Computed values

1. Ba on In2AsP(001): r2SCAN with HSE06 band edges (remark: this method failed a lab check: a barrier's change between two contacts on one III–V crystal; this method failed a lab check: a barrier's change between two nitrides or other such compounds on Si or Ge) n-type barrier height -0.261 eV, p-type barrier height 1.01 eV
2. matlockite-type CaHBr(001)/monoclinic LaTaO<sub>4</sub>(100): r2SCAN+rVV10 work of separation W<sub>sep</sub> 0.409 J m-2, minimum atom–atom distance between film and substrate 3.17 Å, dipole-induced potential shift at the interface 0.0981 eV